Simulation summary

GGA-PBE predicts that a neutral v_Nb center in orthorhombic TaNbO5 (Pmm2, no. 25) (28-atom simulation cell) (remark: doubtful: the moment doesn't fit the electron count, so bands are partly filled on this k-mesh) has a total magnetic moment per cell of 2.527 μB and a maximum spin magnetic moment on a single atom of 0.860 μB. r2SCAN meta-GGA predicts that an In_Hg center in cubic SrHg (Pm-3m, no. 221) (substitution level 1/16) has a density of states within about 0.4 eV of the Fermi energy of 0.641 states/eV per atom.